DFT results

* PtNb8S20 (C2/m), (101) surface, ending in S over 3 S: r2SCAN+rVV10 outward shift δz of outer S atoms with respect to mid-slab 0.19 angstrom
* (1 0 0)-oriented antiperovskite La₃InC surface, LaIn-terminated, with La₂C beneath: r²SCAN workfunction 2.88 eV
* (0 0 1)-oriented C₆H₄Cl₂CuN₂S surface (P2₁/m, No. 11), terminated by 2 H, with a half-occupied layer of C and C₂H₂ beneath: r2SCAN+rVV10 site-projected magnetic moment of the outermost Cu atoms 0.61 μ_B
* C7H7MnN7O (Cc), (010) surface, ending in N over H, N (out of CN), H (out of CH2), HN (out of CHN), C (out of CHN), CH (out of CH2), C (out of CN), 2 H, C and N: r2SCAN+rVV10 site-projected magnetic moment of the outermost Mn atoms 3.92 μ_B
* SrC₂-II, neutral C-site vacancy, in the carbon-rich limit: r²SCAN formation energy E_f 3.10 eV
* h-BN, Ta in an interstitial position: r2SCAN+rVV10 with HSE06 band edges zero-phonon energy for hole capture at a centre of charge 0 2.98 eV, lattice relaxation energy for hole capture by the 0 charge state 0.49 eV, average phonon energy for hole capture in charge state 0 104 meV, lower bound on the Huang–Rhys factor S for hole capture in charge state 0 4.7, classical barrier ΔEb for non-radiative hole capture in the 0 charge state 3.16 eV, Eem (radiative h⁺ capture, initial charge 0) 2.49 eV
* (1 1 1)-oriented Zr₃Zn₃C surface (Fd-3m, No. 227), terminated by 3 Zn, with 3 Zr beneath: r²SCAN workfunction 3.97 eV
* (1 0 1)-oriented Ca₂ZnSbN surface (P4/mmm, No. 123), terminated by a half-occupied layer of CaZn, with CaSbN beneath: r²SCAN azimuthally averaged tensile surface stress 0.8 N/m
* (1 0 0)-oriented Na₂MgCl₄ surface (Pbam, No. 55), Cl-terminated, with Cl and Na beneath, from the bulk band edges: r²SCAN CBM depth below vacuum 2.02 eV
* La3AgSiS7 (P63), S vacancy, site 6c at 0.12 0.59 0.77, in the growth that favours it most: r2SCAN with HSE06 band edges (remark: further charges may be stable) formation energy (charge +2, Fermi level at VBM) -1.56 eV, formation energy (charge +1, Fermi level at VBM) 0.32 eV, formation energy (charge 0, Fermi level at VBM) 1.57 eV
* (1 0 0)-oriented C₂H₃KS₃ surface (P2₁/c, No. 14), H-terminated, with 2 H, C and 2 S beneath: r2SCAN+rVV10 surface energy γ 0.13 J/m^2
* Cs₃ZnH₅ (I4/mcm, No. 140), small electron polaron: r²SCAN (remark: no self-trapped carrier was found) polaron binding energy 0.00 eV